At the LAK on r2SCAN geometries level, an H atom (of a hydroxyl; nearest O at 1.012 and 1.59 Å; its O has Ga at 1.93 Å (which has 3 O), In at 2.09 Å (5 O), In at 2.62 Å (6 O)) at interstitial H (charge -1; as a hydroxyl; nearest metals Ga at 2.5 Å, In at 2.6 Å, In at 2.8 Å, In at 2.8 Å and In at 3.1 Å) in amorphous InGaZnO4 with a low mass density of 5.24 g cm⁻³ (remark: such values missed their lab check, which had only other elements; a learned potential made the glass; metals trap two of the electrons, and in HSE06 such forms are almost never as stable as charge +1) shows a ²H QCC (C_Q) of 0.165 MHz and an electric-field-gradient (EFG) asymmetry η of 0.13.